The reaction 1/2 H2(g) → H(surface) on NbN (100) surface, bare before adsorption, with 20.6 × 10¹⁴ H atoms/cm² adsorbed (0.78 nm² supercell) was studied in RPBE//r2SCAN+rVV10 (remark: not checked against measurements; a rebuilt layer, which a real surface needn't reach), where its mean differential reaction energy over the range from zero to this coverage equals -0.04 eV and its coverage-averaged reaction energy, 15.5 nm⁻² → this coverage equals -0.12 eV.